{"compound": "Rh(CH₂CHCH₂)(CO)₂* + O* → Rh(CO)₂* + CH₂CH(CH₂)O* step on the (100) surface of Rh", "method": "r2SCAN+rVV10//rev-vdW-DF2", "remark": "the same calculation in rev-vdW-DF2 missed its lab check; the saddle is only one stage's, and another may be higher; a much lower path may exist; DFT didn't follow the whole path", "barrier height from the separately adsorbed reactants [eV]": 1.46}
{"compound": "the reaction Ir(hfac)(CO)2* + O* → Ir(CF3C(O)CC(CF3)O)(CO)2* + OH* on Ir(111) precovered with 5.0 O per nm²", "system": "1.61 nm² cell, hfac: hexafluoroacetylacetonate", "method": "rev-vdW-DF2", "remark": "this method missed its lab check on clean surfaces' barriers", "barrier height from the separately adsorbed reactants [eV]": 1.87}